First-principles data

gas-phase dissociation AlCl(NMe2)2⁺ → AlCl(NMe2)⁺ + NMe2 | ωB97M-V//ωB97X-D3(BJ) (remark: not checked against measurements) | ΔE_diss(0 K) 3.03 eV
regular Si-O bond near the interface of monoclinic HfO2(001) on amorphous SiO2, 0.6 Å into the amorphous SiO2 from interface 1, total charge 0, reaction: Si-O + H2 → Si-H + H-O | r2SCAN+rVV10 (remark: one path at one site in one model; the bonds that change differ from those named; may include a change elsewhere in the stack; not checked against measurements) | energy of the initial state with respect to the neutral site plus free H2 -0.12 eV | FS energy referenced to the separated reactants, neutral site and gas-phase H2 0.89 eV